{"compound": "monoclinic BaCaPtO3", "space_group": "C2/m, No. 12", "method": "DFT-r2SCAN", "ΔE(VB1–VB2) [eV]": 0.03}
{"compound": "NaNdP4O12", "space_group": "P21/c", "method": "DFT-r2SCAN", "ΔE(VB1–VB2) [eV]": 0.00}
{"compound": "triclinic aluminum vanadate", "space_group": "P-1, No. 2", "method": "DFT-r2SCAN", "ΔE(VB1–VB2) [eV]": 0.01}
{"compound": "orthorhombic Ca11GaSb9", "space_group": "Iba2, No. 45", "method": "r2SCAN+rVV10", "ΔE(VB1–VB2) [eV]": 0.00}
{"compound": "cubic CsYbBr3", "space_group": "Pm-3m, No. 221", "method": "r2SCAN+rVV10", "ΔE(VB1–VB2) [eV]": 0.00}
{"compound": "monoclinic CdGa2Cl8", "space_group": "C2/m, No. 12", "method": "r2SCAN+rVV10", "ΔE(VB1–VB2) [eV]": 0.01}
{"compound": "KHf2(PO4)3", "space_group": "R-3c", "method": "DFT-r2SCAN", "ΔE(VB1–VB2) [eV]": 0.01}
{"compound": "SrSi6N8", "space_group": "Imm2", "method": "DFT-r2SCAN", "ΔE(VB1–VB2) [eV]": 0.43}
{"compound": "monazite neodymium phosphate", "method": "DFT-r2SCAN", "ΔE(VB1–VB2) [eV]": 0.03}
{"compound": "orthorhombic BaBi2S4", "space_group": "Cmcm, No. 63", "method": "r2SCAN+rVV10", "ΔE(VB1–VB2) [eV]": 0.11}
{"compound": "triclinic NaBeBO3", "space_group": "P-1, No. 2", "method": "DFT-r2SCAN", "ΔE(VB1–VB2) [eV]": 0.12}
{"compound": "tetragonal sodium octafluoroprotactinate(V)", "space_group": "I4/mmm, No. 139", "method": "DFT-r2SCAN", "ΔE(VB1–VB2) [eV]": 0.01}
{"compound": "triclinic Sr7Ca2Al3O12F3", "space_group": "P1, No. 1", "method": "DFT-r2SCAN", "ΔE(VB1–VB2) [eV]": 0.01}
{"compound": "KTlSiSeS2", "space_group": "C2/m", "method": "r2SCAN+rVV10", "ΔE(VB1–VB2) [eV]": 0.05}
{"compound": "trigonal BaCa2MgSi2O8", "space_group": "P-3m1, No. 164", "method": "DFT-r2SCAN", "ΔE(VB1–VB2) [eV]": 0.13}
{"compound": "(C6H8N4)I2", "space_group": "C2/m", "method": "r2SCAN+rVV10", "ΔE(VB1–VB2) [eV]": 0.02}
{"compound": "FrK5I6", "space_group": "C2/m", "method": "r2SCAN+rVV10", "ΔE(VB1–VB2) [eV]": 0.00}
{"compound": "triclinic Li4PoO5", "space_group": "P-1, No. 2", "method": "DFT-r2SCAN", "ΔE(VB1–VB2) [eV]": 0.00}
{"compound": "InI", "space_group": "Cmcm", "method": "r2SCAN+rVV10", "ΔE(VB1–VB2) [eV]": 0.79}
{"compound": "monoclinic C5H7ClN2O3S", "space_group": "P21/c, No. 14", "method": "r2SCAN+rVV10", "ΔE(VB1–VB2) [eV]": 0.00}
{"compound": "orthorhombic NaH2PO4·2H2O", "space_group": "P212121, No. 19", "method": "DFT-r2SCAN", "ΔE(VB1–VB2) [eV]": 0.00}
{"compound": "LaZnPO", "space_group": "P4/nmm", "method": "DFT-r2SCAN", "ΔE(VB1–VB2) [eV]": 0.00}
{"compound": "NaLiGa2Si4O12", "space_group": "C2", "method": "DFT-r2SCAN", "ΔE(VB1–VB2) [eV]": 0.07}
{"compound": "tetragonal bismuth copper oxyselenide", "space_group": "P4/nmm, No. 129", "method": "DFT-r2SCAN", "ΔE(VB1–VB2) [eV]": 0.00}
{"compound": "rhombohedral calcium selenide", "space_group": "R3m, No. 160", "method": "r2SCAN+rVV10", "ΔE(VB1–VB2) [eV]": 0.00}
{"compound": "orthorhombic SrBiO2Br", "space_group": "Cmcm, No. 63", "method": "DFT-r2SCAN", "ΔE(VB1–VB2) [eV]": 0.45}
{"compound": "cubic FrTaN2", "space_group": "Fd-3m, No. 227", "method": "DFT-r2SCAN", "ΔE(VB1–VB2) [eV]": 0.00}
{"compound": "Rb2PmBiS4", "space_group": "P2/m", "method": "r2SCAN+rVV10", "ΔE(VB1–VB2) [eV]": 0.52}
{"compound": "Sr9Cu2Zn4O14", "space_group": "C2/m", "method": "DFT-r2SCAN", "ΔE(VB1–VB2) [eV]": 0.00}
{"compound": "triclinic C10H6BrN3S", "space_group": "P-1, No. 2", "method": "r2SCAN+rVV10", "ΔE(VB1–VB2) [eV]": 0.08}
{"compound": "KBePaS4", "space_group": "P21/m", "method": "DFT-r2SCAN", "ΔE(VB1–VB2) [eV]": 0.57}
{"compound": "orthorhombic C6H12Cl2GeSe2", "space_group": "Cmc21, No. 36", "method": "r2SCAN+rVV10", "ΔE(VB1–VB2) [eV]": 0.00}